{"formula": "wurtzite GaN", "sg": "P63mc", "case": "Ge on N's site, charge 0, spin 1/2, about C1 symmetry", "xc": "r²SCAN on HSE06 geometries", "integrated spin density summed over all Ga sites [electrons]": 0.23, "integrated spin density summed over all Ge sites [electrons]": 0.38, "integrated spin density summed over all N sites [electrons]": 0.39}
{"formula": "InGaZnO4", "sg": "No. 10", "case": "vacancy–H complex (Vac_{Zn}–H_{i}), row-ordered Ga/Zn, q = 0, S = 1/2, approximately C1 symmetry", "xc": "PBEsol on HSE06 geometries", "remark": "this charge is never the stable one", "integrated spin density summed over all Ga sites [electrons]": -0.01, "integrated spin density summed over all H sites [electrons]": 0.00, "integrated spin density summed over all In sites [electrons]": 0.00, "integrated spin density summed over all O sites [electrons]": 0.97, "integrated spin density summed over all Zn sites [electrons]": 0.04}
{"formula": "beta-Ga2O3", "sg": "No. 12", "case": "O–O complex (O_{i}–O_{i}), -1 charge state, S = 1/2, near-Ci symmetry", "xc": "HSE06", "remark": "this charge is never the stable one", "integrated spin density summed over all Ga sites [electrons]": -0.01, "integrated spin density summed over all O sites [electrons]": 1.01}